Calculated properties

At the PET-OMat-S (machine-learned potential) level, S3SeSr4 (space group Cmmm) shows an isotropic shear modulus μ (Hill approximation) of 30.45 GPa, an aggregate Young's modulus Y (VRH) of 74.29 GPa, a highest Γ-point phonon frequency of the simulation cell of 224.7 1/cm, a ν (Hill average) of 0.220, a polycrystalline longitudinal elastic wave velocity vl of 4.724 km s⁻¹ and a transverse elastic wave velocity in the polycrystal of 2.831 km s⁻¹.